amorphous InGaZnO4 with a low mass density of 5.24 g cm⁻³, O atom (bonded to 1 In, 1 Ga and 1 Zn; to 1 In, 1 Ga and 2 Zn without the defect; 3.31 Å from the defect) at interstitial H (charge +1; as a hydroxyl; nearest metals In at 2.4 Å, In at 2.6 Å, Ga at 2.9 Å, Ga at 3.0 Å and Zn at 3.2 Å) / DFT (r2SCAN) (remark: such values missed their lab check; a learned potential made the glass) / ¹⁷O quadrupole coupling C_Q (eQV_zz/h): 3.79 MHz / asymmetry parameter of the nuclear quadrupole interaction: 0.26
gaseous TaF2(OH), name: difluoro(hydroxo)tantalum / binary-encounter-Bethe (BEB) theory on Hartree-Fock orbitals with an ωB97M-V threshold (remark: not checked against measurements; Hartree-Fock's electronic state may differ from DFT's) / maximum total ionisation cross section by electron impact: 7.99 Å² / electron energy at the ionization cross section maximum: 92 eV